DFT results

| Crystal | System | Theory | Total carbon spin population [electrons] | Total nitrogen spin population [electrons] | Total silicon spin population [electrons] |
|---|---|---|---|---|---|
| 4H-silicon carbide | N–vacancy complex (N_C–V_Si), 4H polytype, charge state -1, S = 1, at the hexagonal C and quasi-cubic Si sites, approximately Cs symmetry | hybrid DFT (HSE06) | 1.90 | 0.00 | 0.10 |